| Crystal | Space group | Case | Theory | Remark | Result |
|---|---|---|---|---|---|
| Si dangling bond (Si₂Ge back-bonds) near the interface of SiO2 with Si0.5Ge0.5(001) strained to the Si lattice | - | 0.8 Å into the Si0.5Ge0.5 from interface 2, total charge 0, reaction: Si• + HCl → Si-Cl + H | r2SCAN+rVV10 | one path at one site in one model; the released atom ends up bonded, not free; not checked against measurements | energy of the initial state with respect to the neutral dangling bond plus free HCl 0.87 eV; formation energy of the final state from the neutral dangling bond and gas-phase HCl -0.11 eV |
| amorphous Ga-Zn-O with Ga:Zn = 2:1 | - | Ga atom (neighbours O at 1.80, 1.83 and 1.91 Å; H at 1.68 Å; nearest metal Ga at 2.71 Å; 1.68 Å from the defect) at an O vacancy holding one H (charge +1; as H on metal; the missing O was bonded to 3 Ga; nearest metals Ga at 1.6 Å, Ga at 2.2 Å, Ga at 2.7 Å, Zn at 3.2 Å and Ga at 3.5 Å) | r2SCAN ΔSCF | not checked against measurements; a learned potential made the glass; without the cell's charged background, about 0.2 eV higher per unit of positive charge | Ga 2p core-level binding energy shift relative to the Ga average in the defect-free film 0.36 eV |
| anatase TiO2 | - | Ni_Ti, total magnetic moment 1 μB for q = -1 and 2 μB for q = -2 | DFT (r2SCAN) | such energies were too low in their lab check | vertical photoluminescence energy for electron capture at charge -1 0.24 eV; vertical electron photoionization energy of the defect in charge state -2 2.21 eV |
| monoclinic HfO2 | P21/c, no. 14 | Ta_Hf–Sr_Hf complex, charge 0, spin 1/2, about C1 symmetry, nucleus: O with 1 O at 2.08 Å and 4 Hf at 2.19 to 2.46 Å, 2.08 Å from the atom with the most spin | r2SCAN on HSE06 geometries | in a test radical the isotropic part was over 25% off the all-electron value | ¹⁷O hyperfine coupling (A_xx + A_yy + A_zz)/3 -99.0 MHz; ¹⁷O anisotropic HFCC A_aniso (A∥ = A_iso + 2A_aniso) -67.6 MHz |
| glassy TiSi2O6 | - | one CO2 molecule, at one cell's bottleneck, in a ring of 2 Ti, 4 Si and 6 O atoms, centred 2.3 Å from the nearest atom of the undisturbed glass, closest contact C to O 2.51 Å, at the transition state | r2SCAN+rVV10 | a learned potential made the glass; bonds of the glass change; for the intact gas, which may also react with the glass | Bader charge q_mol of the molecule -0.05 e; greatest distance between bonded atoms of the molecule 1.173 Å; maximum atomic displacement of the glass 0.84 Å; glass strain energy 0.46 eV |
| amorphous Ga-Zn-O with Ga:Zn = 5:1 | - | O atom (bonded to 2 Ga; to 3 Ga without the defect; 2.70 Å from the defect) at an O vacancy (charge 0; the missing O was bonded to 3 Ga; nearest metals Ga at 1.5 Å, Ga at 1.8 Å, Ga at 2.4 Å, Zn at 3.2 Å and Ga at 3.5 Å) | DFT (r2SCAN) | not checked against measurements; a learned potential made the glass; with the core hole its sign may differ | initial-state oxygen 1s core-electron binding energy minus its mean value in the film without defects -0.49 eV; O 1s BE shift (initial state only, same atom, defective minus pristine) -0.14 eV |
| reaction AlH2(Cp)* → AlH2* + (Cp)* on Al-terminated Ni2Al3(10-11) | - | - | optB88-vdW//rev-vdW-DF2 | the same calculation in rev-vdW-DF2 missed its lab check; an earlier saddle may be higher; no saddle was found on the path | top of the proposed energy profile, with the gas-phase reactant as the zero of energy -2.11 eV |
| melt-quenched amorphous InGaZnO4 (quench rate 3 K/ps) | - | O atom (bonded to 1 In and 2 Ga; 2.58 Å from the defect) at an O vacancy with one H 2.9 Å away (charge -1; as H on metal; the missing O was bonded to 3 In; the metals nearest to the vacant site are In at 1.9 Å, In at 1.9 Å, In at 2.0 Å, Zn at 2.9 Å and Ga at 3.5 Å) | DFT (r2SCAN) | such values missed their lab check; a learned potential made the glass; metals trap two of the electrons, and in HSE06 such forms are almost never as stable as charge +1; includes a lasting rearrangement of the glass | C_Q(¹⁷O) 6.12 MHz; quadrupole asymmetry parameter η 0.51 |
| one Si guest atom on free-standing monolayer 1H-MoS2 with a top-and-bottom pair of V_S (closest possible) | - | saddle-point configuration for penetration | HSE06-D3(BJ) on r2SCAN+rVV10 geometries | bonds of the sheet break open | total magnetization 4 μB; calculated gap between the highest occupied and lowest unoccupied states at Γ for a sheet supercell of 79 atoms 0.98 eV |
| amorphous In-Zn-O with In:Zn = 2:1 | - | O atom (bonded to 2 In and 2 Zn; 2.77 Å from the defect) at an O vacancy holding one H (charge +1; as H on metal; the missing O was bonded to 3 In and 1 Zn; nearest metals In at 2.1 Å, In at 2.2 Å, In at 2.5 Å, Zn at 2.7 Å and In at 3.6 Å) | LAK on r2SCAN geometries | such values missed their lab check; a learned potential made the glass; includes a lasting rearrangement of the glass | C_Q(¹⁷O) 2.26 MHz |
| amorphous SiO2 with 4.1 F per nm² | - | etch step (*O)3SiF + CF4(g) → (*O)2SiF2 + *OCF3 (CF4 breaking the Si-O back bond), at the Si that starts bonded to F at 1.56, O at 1.61, O at 1.62 and O at 1.64 Å, whose 1.64 Å bond breaks, 1.45 nm² cell | transition-state theory on r2SCAN+rVV10 | this method missed its lab check on barriers; one patch of a glass that a learned potential made; one site of one small amorphous model; the surface is metastable, as it has a lower form | log₁₀ of the barrier-crossing rate (s⁻¹ per free site) from the gas phase at 25 °C and 1 Torr -49.3; log₁₀ of the barrier-crossing rate (s⁻¹ per free site) from the gas phase at 250 °C and 1 Torr -27.2; log₁₀ of the barrier-crossing rate (s⁻¹ per free site) from the gas phase at 600 °C and 1 Torr -15.3; log10(k/s⁻¹) for barrier crossing from the adsorbed state at 25 °C -44.1; log10(k/s⁻¹) for barrier crossing from the adsorbed state at 250 °C -20.1; log10(k/s⁻¹) for barrier crossing from the adsorbed state at 600 °C -7.3 |
| the reaction Rh(C2H4)2(acac)* → Rh(C2H4)2* + acac* on Rh(111) precovered with 10.2 H per nm² | - | 1.57 nm² cell, acac: acetylacetonate | harmonic transition-state theory on optB88-vdW//rev-vdW-DF2 | the same calculation in rev-vdW-DF2 missed its lab check on clean surfaces' barriers; may be too fast, as any rise to the separated fragments isn't counted | log10 of the forward rate coefficient in s⁻¹ at 200 °C 8.6; log10 of the forward rate coefficient in s⁻¹ at 300 °C 9.5; log10 of the forward rate coefficient in s⁻¹ at 400 °C 10.1 |
| monoclinic ZrO2 | - | Ti_Zr, total magnetic moment 0 μB for q = 0 and 1 μB for q = -1 | HISS | such barriers missed their lab check, and real ones can be far lower | classical electron-capture energy barrier from the crossing of the configuration-coordinate curves, initial charge 0 0.23 eV; Marcus-theory energy barrier to electron capture, initial charge 0 0.25 eV |
| Al3Ta | I4/mmm, no. 139 | D0₂₂ lattice strained normal to the (110) plane, in-plane lattice parameters held fixed | DFT (r2SCAN) | - | lowest vibrational frequency of a small supercell strained 18% in tension (rigid translations removed, imaginary shown as negative) 1.65 THz |
| yttrium-doped HfO2, antipolar orthorhombic phase (Pbca), 6.25% of cation sites doped, 1.56% of oxygen sites vacant as compensation | - | in-plane lattice fixed to the polar phase's (001) plane at -2% biaxial strain, most stable orientation of this phase, one Hf30Y2O63 special quasirandom structure | DFT (PBEsol) | not checked against measurements | relative energy (polar Pca2_1 film = 0) -37.3 meV per formula unit |
| Si4O5N2 layer on the (001) surface of silicon | - | Si atom (bonded to 4 Si at 2.37 to 2.43 Å; 2.9 Å from the defect's centre; 2.1 Å into the Si from the interface) at interstitial H (charge -1; 1.0 Å into the Si from the interface) in a stack | HSE06 ΔSCF | atoms' shifts narrowly missed their lab check; one small model of the interface; a bond of the stack has broken; the frozen core made Si's shifts 12% too large in test molecules | binding-energy shift of the Si 2p photoemission line from its mean position in the defect-free Si interior -0.44 eV |